Computed values

Compound & System & Theory & Remark & Result \\
\hline
gaseous triethoxyarsine (As(OEt)3) & C atom (bonded to 3 H and C; one of 3 alike), isolated molecule & r2SCAN ΔSCF on r2SCAN+rVV10 geometries & its lab check passed, but lacked some of these elements & C 1s binding energy (referenced to the vacuum level, calibrated to one measured line) 290.57 eV; C 1s chemical shift referenced to the carbon atom bonded to 4 H in the free CH4 molecule -0.27 eV; C 1s initial-state shift vs. C bound to 4 H in CH4(g) 0.33 eV; final-state relaxation contribution to the C 1s chemical shift from carbon bonded to 4 hydrogen atoms in the free CH4 molecule -0.60 eV \\
amorphous InGaZnO4 with 6.9 OH per nm² & etch step *Zn + *OH + HF(g) + H2O(g) → *Zn-F + H2O(g) + H2O(g) (HF turning OH into H2O, with H2O as the proton's relay, with its F going to Zn), 1.16 nm² cell & ωB97M-V//r2SCAN+rVV10 & not checked against measurements; a better way to the gas may need less; one patch of a glass that a learned potential made; the surface is metastable, as it has a lower form & combined desorption energy of the two gas-phase products 2.24 eV \\